First-principles data

Q: What does BEEF-vdW give for Mg2Pt4AlGa3 (Fmm2) (remark: doubtful: it includes the strain energy of another functional's geometry)?
A: The excess enthalpy over a mechanical mixture of Pmmn MgPt2Ga2 and Pmmn MgPt2Al2 is 1.071 meV per atom.